ordered Cd0.5Zn0.5Te (Pmm2), (001) in-plane biaxial strain of -2%; LDA; ΔE vs. the undeformed cell: 4.517 meV atom⁻¹; direction-averaged in-plane stress σip (positive for tension): -1.209 GPa